DFT results

We ran ωB97X-D3(BJ) on gaseous In(NH2)(NHtBu)2 (name: amidobis(tert-butylamido)indium) and found that its min. In-N distance (centre to ligand) is 2.013 Å, its max. central atom-ligand distance d(In-N) is 2.028 Å, its smallest ∠(N–In–N) is 113 deg and its maximum N-In-N angle is 124 deg.